Computed values

r2SCAN+rVV10 predicts that monoclinic C16H16N2O4S (P21, #4) has an E above hull of 333 meV/atom, an atomization energy per atom of 4.84 eV atom⁻¹ and a D_calc of 1.47 g cm⁻³.

r2SCAN predicts that KCdBe2F8 (C2/m) has an E above hull of 50 meV/atom, an atomization energy per atom of 4.24 eV atom⁻¹ and a D_calc of 3.59 g cm⁻³.